Calculated properties

r²SCAN on HSE06 geometries gives a C substitutional on O (CO) in hafnia [No. 29] (charge +1, spin 1/2, on the O site with 4 Hf at a mean 2.18 Å, about C1 symmetry, nucleus: O with 3 Hf at 2.04 to 2.15 Å, 2.72 Å from the atom with the most spin) (remark: the electron may be partly the host's own) a quadrupole coupling eQVzz/h of ¹⁷O of 1.52 MHz and a net spin on the atom (in its Voronoi cell) of 0.036 electrons.
HSE06 predicts that an Au substitutional on Si (AuSi) in α-quartz silica [No. 154] (charge 0, spin 1/2, about C1 symmetry, nucleus: O with 1 Si at 1.65 Å and 1 Au at 1.89 Å, 3.69 Å from the atom with the most spin) (remark: the sign means little, as η is near 1) has a quadrupole coupling eQVzz/h of ¹⁷O of -7.66 MHz and a field-gradient asymmetry η of 0.92.